Calculated properties

| Crystal | System | Functional | Remark | Result |
|---|---|---|---|---|
| reaction NH3* + F* → NH2* + HF* on the Mo(111) surface | - | harmonic transition-state theory on RPBE//rev-vdW-DF2 | - | log10 kb (s⁻¹ per site, unit coverages) at 300 °C 11.0 |
| step in which adsorbed TiCl4 and adsorbed SiH3 react to give adsorbed TiCl3 and adsorbed SiH3Cl on Si-terminated C54-TiSi2(111) | - | harmonic transition-state theory on r2SCAN+rVV10//rev-vdW-DF2 | the same calculation in rev-vdW-DF2 missed its lab check on barriers; a pose with a barely broken bond is lower; further bonds break past the saddle | log10 kb (s⁻¹ per site, unit coverages) at 300 °C 9.7 |
| surface reaction MoF6(ad) → MoF5(ad) + F(ad) on the Si termination of tetragonal MoSi2(112) in the presence of preadsorbed Si (16.9 atoms per nm²) | 1.24 nm² of surface per periodic cell | harmonic transition-state theory on r2SCAN+rVV10//rev-vdW-DF2 | the same calculation in rev-vdW-DF2 missed its lab check on clean surfaces' barriers; the surface itself rearranges; the layer rearranges into a lower form than its reference; an adsorbed state may be short-lived; a ligand has nearly left the adsorbed molecule; the layer has a lower arrangement that the search missed; counts from the reactant's rearranged layer; only an estimate, as no saddle converged; further bonds break past the saddle | log10 kb (s⁻¹ per site, unit coverages) at 300 °C 8.4 |
| the reaction AlH(CH3)2I* + ScI2* → Al(CH3)2I* + ScHI2* on Al/Sc-terminated Al3Sc(111) | - | harmonic transition-state theory on optB88-vdW//rev-vdW-DF2 | the same calculation in rev-vdW-DF2 missed its lab check on barriers; the barrier may be too low, as DFT didn't follow the whole path | log10 kb (s⁻¹ per site, unit coverages) at 300 °C 11.6 |
| the reaction O3* → O2* + O* on Ir(111) precovered with 1.2 (MeCp) per nm² | 1.61 nm² cell | harmonic transition-state theory on RPBE//rev-vdW-DF2 | no saddle, as the path falls straight to the products | log10 kb (s⁻¹ per site, unit coverages) at 300 °C -4.5; log10 of the reactive sticking coefficient at 300 °C, neglecting site blocking by the layer 0.0 |
| formation of CH2* and CHC* from CH2CHC* on the Co/Si-terminated (100) facet of CoSi already carrying 15.4 Si adatoms per nm² | 1.17 nm² of surface per periodic cell | harmonic transition-state theory on optB88-vdW//rev-vdW-DF2 | the same calculation in rev-vdW-DF2 missed its lab check on clean surfaces' barriers; the surface itself rearranges; the barrier may be too high, as the path starts above the reactants' lowest state | log10 kb (s⁻¹ per site, unit coverages) at 300 °C -10.2 |
| surface reaction AlH3F_ads → AlH2F_ads + H_ads on IrAl(110), Al/Ir termination | - | harmonic transition-state theory on r2SCAN+rVV10//rev-vdW-DF2 | the same calculation in rev-vdW-DF2 missed its lab check on barriers; a bond is so stretched that an adsorbate may be little more than its pieces; the barrier may be too low, as DFT didn't follow the whole path | log10 kb (s⁻¹ per site, unit coverages) at 300 °C 5.6 |
| Al(C2H5)2* + CoCl2* → Al(C2H5)2Cl* + CoCl* on CoAl(110) (Al/Co termination) | - | harmonic transition-state theory on r2SCAN+rVV10//rev-vdW-DF2 | the same calculation in rev-vdW-DF2 missed its lab check on barriers; the energy of spin polarization is rev-vdW-DF2's; the program warned about an electronic state; the saddle has no imaginary mode on a rigid slab; close to its periodic image, so may depend on the cell's size; may be too high, as its change with spin is borrowed; the saddle is only one stage's, and another may be higher; the barrier may be too low, as DFT didn't follow the whole path; DFT didn't follow the whole path; the slab's lower magnetic state isn't used | log10 kb (s⁻¹ per site, unit coverages) at 300 °C 5.1 |
| TaCl5* + Al* → TaCl4* + AlCl* on Al-terminated Al3Ta(110) | - | harmonic transition-state theory on optB88-vdW//rev-vdW-DF2 | the same calculation in rev-vdW-DF2 missed its lab check on barriers; the program warned about an electronic state; a lower path, on which other bonds change too, may exist | log10 kb (s⁻¹ per site, unit coverages) at 300 °C -0.2 |
| HF(ads) → F(ads) + H(ads) on Ru(0001) with 9.8 F atoms per nm² preadsorbed | 1.02 nm² of surface per periodic cell | harmonic transition-state theory on optB88-vdW//rev-vdW-DF2 | the same calculation in rev-vdW-DF2 missed its lab check on clean surfaces' barriers; the barrier may be too high, as the path starts above the reactants' lowest state; the layer rearranges into a higher form than its reference, and a lower one may exist | log10 kb (s⁻¹ per site, unit coverages) at 300 °C 3.3; log10 of the reactive sticking coefficient at 300 °C, neglecting site blocking by the layer -9.2 |
| the reaction SiCl4* → SiCl3* + Cl* on Si-terminated MnP-type RhSi(011) (axes b < a < c) | - | harmonic transition-state theory on RPBE//rev-vdW-DF2 | - | log10 kb (s⁻¹ per site, unit coverages) at 300 °C -5.4; log10 of the reaction probability per incident gas molecule at 300 °C -16.0 |
| Ti(CH3)Cl3(ads) + AlH2(ads) → Ti(CH3)Cl2(ads) + AlH2Cl(ads) on Al-terminated γ-TiAl(110) | - | harmonic transition-state theory on optB88-vdW//rev-vdW-DF2 | the same calculation in rev-vdW-DF2 missed its lab check on barriers; a bond is so stretched that an adsorbate may be little more than its pieces | log10 kb (s⁻¹ per site, unit coverages) at 300 °C 9.3 |